| compound | system | method | remark | result |
|---|---|---|---|---|
| hydrogenated amorphous silicon carbonitride (SiCN:H) with 21% H (modelled as Si46N32C26H28) | one CO molecule | r2SCAN+rVV10 | not checked against measurements; the glass is a bond-switching model; for the intact gas, which may also react with the glass; may be too low, as a cell with no path isn't counted; in some cells the gas reacts beyond the saddle, or counted from a lower form of the glass | energy barrier for diffusion along the easiest path through the glass (highest point minus lowest-energy site, median of 3 supercells) 1.70 eV; diffusion activation barrier ED with zero-point vibrational energy (deepest well to the highest point on the easiest path through the amorphous matrix, median for 3 cells) 1.75 eV |
| loss of one Cl atom from adsorbed BCl2 to the Ru(0001) surface, leaving BCl* and Cl*, at a boron precoverage of 23.6 atoms per nm² | 1.02 nm² cell | harmonic transition-state theory on RPBE//rev-vdW-DF2 | the layer has a lower arrangement that the search missed; the barrier may be too high, as the path starts above the reactants' lowest state; the surface itself rearranges; the layer rearranges into a lower form than its reference; the search may have missed a lower arrangement of the layer | decadic logarithm of the forward rate coefficient in s⁻¹ at 200 °C 6.9; decadic logarithm of the forward rate coefficient in s⁻¹ at 300 °C 7.9; decadic logarithm of the forward rate coefficient in s⁻¹ at 400 °C 8.6 |
| underdense amorphous InGaZnO4 of density 5.24 g/cm³ | O atom (bonded to 1 In and 2 Ga; 2.97 Å from the defect) at an O vacancy (charge +2; the missing O was bonded to 2 Ga and 1 Zn; nearest metals Zn at 1.7 Å, Ga at 2.6 Å, Ga at 2.8 Å, Ga at 3.6 Å and Ga at 3.7 Å) | LAK on r2SCAN geometries | such values missed their lab check; a learned potential made the glass; includes a lasting rearrangement of the glass | ¹⁷O NMR quadrupolar coupling parameter C_Q 5.51 MHz |
| aqueous half-reaction [IrCl6]²⁻ + e⁻ ⇌ [IrCl6]³⁻ | - | ωB97M-V/SMD//B3LYP-D4 with 12 explicit outer waters | the method's mean absolute error on like measurements is 0.19 V | standard reduction potential on the SHE scale 1.22 V |
| Mo(CO)4* → Mo(CO)3* + CO* on the Mo/N-terminated β-Mo2N(001) surface | - | optB88-vdW//rev-vdW-DF2 | the same calculation in rev-vdW-DF2 missed its lab check; a bond is so stretched that an adsorbate may be little more than its pieces; a ligand is bound by another atom than usual; the saddle has no imaginary mode on a rigid slab | forward activation barrier from the adsorbed reactant 0.42 eV |
| gaseous RhF5 | name: rhodium pentafluoride | ωB97M-V without VV10//ωB97X-D3(BJ) | not checked against measurements | static isotropic electronic polarizability α_iso 7.38 Å³ |
| amorphous mixed oxide of indium, gallium and zinc in the atomic proportions 2:3:1 | In atom (neighbours O at 2.10, 2.13, 2.16, 2.21, 2.23 and 2.36 Å; nearest metal Ga at 3.03 Å; 4.51 Å from the defect) at an O vacancy holding one H (charge 0; as H on metal; the missing O was bonded to 2 Ga and 1 Zn; nearest metals Zn at 2.1 Å, In at 2.1 Å, In at 2.5 Å, Ga at 3.2 Å and Ga at 3.6 Å) | HSE06 on r2SCAN geometries | a learned potential made the glass; this form is never the stable one in HSE06 | s contribution to the local spin moment in the PAW sphere 0.003 electrons; p spin population ρp inside the atom's PAW sphere 0.001 electrons; l = 2 spin population in the atom's PAW augmentation sphere 0.000 electrons |
| amorphous Al2O3 with 7.2 OH per nm² | Mo(CO)6 adsorbed on a full inhibitor layer of 2,2,6,6-tetramethyl-3,5-heptanedione (enol) (bound by Hthd + OH* → C11H19O2* + H2O; 1.8 per nm²), less one molecule per cell,, 1.11 nm² cell | r2SCAN+rVV10 | one patch of a glass that a learned potential made; the slab has a lower form | minimum interatomic distance between O of the adsorbed molecule and H of the substrate surface 2.24 Å; precursor Mo height relative to the top of the undisturbed layer (highest heavy atom) -0.6 Å; net Bader charge on the adsorbed molecule -0.05 e |